| compound | symmetry | theory | average nearest-neighbor distance at the 6-coordinate Y site [Å] |
|---|---|---|---|
| Sr2YRuO6 | C2/m | PBEsol | 2.202 |
| β-Y$_{2}$Si$_{2}$O$_{7}$ | - | HSE06 | 2.269 |